Simulation summary

crystal & case & method & Si–C separation at the saddle point for the bond that breaks [Å] & lower limit on the imaginary-mode wavenumber at the TS [1/cm] & ΔZPE‡ [eV] \\
\hline
bare tungsten(110) & reaction C4H12NSi* → CH3* + C3H9NSi* at a full inhibitor layer of bis(dimethylamino)dimethylsilane (bound by SiMe2(NMe2)2 → SiC4H12N* + C2H6N*; 1.3 per nm²), cell footprint 1.48 nm² & r²SCAN+rVV10 & 2.38 & 228 & -0.03 \\